Within LDA, PtCo4Pd (P3m1) is found to have a DOS within ~0.2 eV of EF of 0.861 states/eV per atom, a spin polarisation in the vicinity of the Fermi level of -54.24 % and a max. atomic spin moment ms of 1.743 μB. Within r2SCAN+D3(BJ), C8H12 (C2/c) is found to have a lowest optical phonon frequency at Γ (imaginary shown as negative) of 52.36 cm-1. Within PET-OMat-S (machine-learned potential), Nb7Ge (Pm-3) is found to have a longitudinal wave speed cL in a polycrystal of 5.351 km s⁻¹, a vt (polycrystal) of 2.595 km s⁻¹ and an elastic-constant Debye temperature TD of 330.6 K. Within PET-OMat-S (machine-learned potential), AgMg5 (I4/mcm) is found to have a V/N of 22.8 Å³ per atom. Within PET-OMat-S+D3(BJ) (machine-learned potential), ZnN2O6 (Pa-3) (-2.4% uniaxial strain along [110]) is found to have an elastic strain energy of 0.739 meV/atom and an applied uniaxial stress (σ > 0 for tension) of -0.874 GPa. Experiment gives unstrained SnSe0.8Te0.2 (alloy, Pnma) an optical gap of 0.6 eV (298 K, Te content approximately 20%, near solubility limit). Within r²SCAN, Sn5Se4Te (I4/mmm) (on the lattice of Pb5Se4Te) (remark: doubtful: the gap is so narrow that the bands may be crossed or inverted) is found to have a calculated direct band gap of 0.056 eV. Within PET-OMat-S (machine-learned potential), SrPt2Zn3 (Cmcm) is found to have a bulk elastic modulus of 83 GPa. Within GGA-PBEsol, Cd2CuC10N4O8H14Cl4 (P-1) is found to have a bulk elastic modulus of 18 GPa. Within r2SCAN+rVV10, AgNi8CuSn2 (P3m1) is found to have a formation enthalpy of 0.07 eV per atom. Within MACE-MPA-0 (machine-learned potential), MgScTa (I4mm) is found to have a bulk elastic modulus of 65 GPa. Within LDA (VWN)+SOC, NbCo2Al (P4/mmm) is found to have a DOS within ~0.2 eV of EF of 0.748 states/eV per atom and an average electron speed at the Fermi level of 3.773 10⁵ m/s. Within CAM-B3LYP, Sn3Cl8 (P21/c) is found to have a calculated direct band gap of 5.536 eV. Within r2SCAN+D3(BJ), TaPt3S3Se5 (P3m1) is found to have an elastic constant C33 of 29.53 GPa, an elastic constant C44 of 17.12 GPa and a Hill-averaged Poisson ratio of 0.239. Within SevenNet-l3i5 (machine-learned potential), Ca2Pd3Ga (R-3m) is found to have a V/N of 19.4 Å³ per atom. pyrochlore-type indium disilicate (+1.8% shear strain between [001] and [110]) was studied in GGA-PBEsol, where its elastic strain energy equals 0.806 meV/atom and its shearing stress equals 1.495 GPa. CuCd2GaTe4 (I-42m) was studied in HSE03, where its calculated energy gap equals 1.12 eV. Y3Fe2Au (P4/mmm) (on the lattice of Y3Ru2Au) was studied in GGA-PBEsol, where its calculated energy gap equals 0.00 eV. ZnCd5S2Te4 (P3m1) was studied in PET-OMat-S (machine-learned potential), where its bulk elastic modulus equals 40 GPa. C12H8N2O4 (P-1) (at 1 GPa) was studied in r2SCAN+D3(BJ), where its CBM effective mass equals 0.94 m₀. Within rev-vdW-DF2, GeIn4STe6 (P-3m1) (-3% biaxial strain in the (0001) plane, other dimensions held) is found to have a DOS within ~0.4 eV of EF of 0.408 states/eV per atom, an elastic strain energy of 16.93 meV/atom and an average in-plane normal stress (+ tensile, − compressive) of -3.069 GPa. Ge2H8N2 (P21/c) (at 2 GPa) was studied in HSE06+D3, where its CBM effective mass equals 0.59 m₀. Within HSE, normal spinel magnesium orthostannate is found to have a calculated direct band gap of 3.749 eV and a reciprocal of the direction-averaged inverse hole effective mass of 0.838 m₀. Within r²SCAN, Cd3Mg2Te5 (R3m) (+1.6% biaxial strain in the (0001) plane) is found to have an εzz (z normal to the (0001) plane) of -1.261 %. AcLaTl2Te3Se (Cm) (Cm order with 50% unlike pairs) was studied in GGA-PBEsol, where its V/N equals 36.2 Å³ per atom. DyIrInGa4 (P4/mmm) was studied in SevenNet-l3i5 (machine-learned potential), where its elastic constant C44 equals 24.45 GPa, its Hill-averaged Poisson ratio equals 0.375, its longitudinal wave speed cL in a polycrystal equals 3.776 km s⁻¹, its vt (polycrystal) equals 1.687 km s⁻¹ and its elastic-constant Debye temperature TD equals 211.1 K. BaScCuS3 (Cmcm) was studied in r²SCAN, where its lattice parameter along the a axis equals 3.896 Å, its unit cell dimension b equals 13.44 Å, its unit cell dimension c equals 9.811 Å, its density equals 4.421 g cm⁻³ and its mean distance to the closest neighbouring atom equals 2.490 Å. Within GGA-PBEsol, Mn2RhAuSb2 (P-4m2) is found to have a V/N of 19.6 Å³ per atom. Within GGA-PBEsol, Cs2Rh2NiS4 (Cmme) (-2.4% biaxial strain in the (001) plane) is found to have a V/N of 23.5 Å³ per atom. Within r²SCAN, Ti5Mo4Ru (P4/mmm) is found to have a density of 7.803 g cm⁻³, a mean distance to the closest neighbouring atom of 2.701 Å, a lattice parameter along the a axis of 3.121 Å, a unit cell dimension c of 15.82 Å and a mean bond length between the Ru site and its 8 nearest neighbours of 2.679 Å. Within LDA, NbWCN (P3m1) is found to have a calculated energy gap of 0.00 eV. Within GGA-PBEsol, TiW5Ge2 (P-4m2) (at 12 GPa) is found to have a calculated energy gap of 0.00 eV. Within WC+SOC, CaIn2CdCl6 (R3) is found to have a calculated direct band gap of 3.252 eV.